First-principles data

According to HSE06 + SOC, p-type conduction in InAl₂N₃ (Cmc2₁) has a Seebeck coefficient S at T = 900 K and doping concentration 1e+18 cm⁻³ of 848 μV K⁻¹, a Seebeck coefficient S at T = 900 K and doping concentration 1e+19 cm⁻³ of 649 μV K⁻¹, a Seebeck coefficient S at T = 900 K and doping concentration 1e+20 cm⁻³ of 452 μV K⁻¹ and a Seebeck coefficient S at T = 900 K and doping concentration 1e+21 cm⁻³ of 257 μV K⁻¹.

According to HSE06 + SOC, electron transport in BaGa₂Sb₂O₇ (R32) has a Seebeck coefficient S at T = 600 K and doping concentration 1e+18 cm⁻³ of -668 μV K⁻¹, a Seebeck coefficient S at T = 600 K and doping concentration 1e+19 cm⁻³ of -470 μV K⁻¹, a Seebeck coefficient S at T = 600 K and doping concentration 1e+20 cm⁻³ of -272 μV K⁻¹ and a Seebeck coefficient S at T = 600 K and doping concentration 1e+21 cm⁻³ of -83 μV K⁻¹.

At the r2SCAN+U level, Rb₃MnO₃ (P2₁/c) shows an rms displacement u_rms of O along [100] at T = 298 K of 0.129 Å, a b-axis RMS displacement of O at 298 K of 0.118 Å and a root-mean-square displacement of oxygen along the c axis at 298 K of 0.125 Å.

According to r2SCAN meta-GGA, RbCa(NH₂)₃ (C2/c) has a wavenumber of the most intense infrared band of 237 cm⁻¹, an infrared intensity IIR of the strongest IR-active phonon of 407 km/mol, a total intensity of the IR-active modes of 2493 km/mol and a max. polar LO freq. of 3493 cm⁻¹.

According to r2SCAN meta-GGA, Heusler DyAg₂In has a median phonon energy weighted by contribution to the resistivity at 77 K of 6.0 meV.

At the r2SCAN meta-GGA level, Ca₂AgSbS₄ (Fmm2) shows a distance to the convex hull of 13 meV atom⁻¹, a cohesive energy per atom of 4.02 eV/atom, a mass density of 3.97 g/cm³ and an energy of formation including the spin-orbit interaction of -1.345 eV/atom.

At the r2SCAN+U level, NiF3 (R-3) (at 600 K) shows an upper cut-off frequency enclosing 50% of the integrated spectral thermal conductivity κ(ω) for 100 nm grains of 83 cm⁻¹ and an upper cut-off frequency enclosing 90% of the integrated spectral thermal conductivity κ(ω) for 100 nm grains of 157 cm⁻¹.

At the r2SCAN meta-GGA level, SnNbO₄ (Cm) shows a calculated smallest same-k valence-to-conduction gap with SOC of 1.63 eV.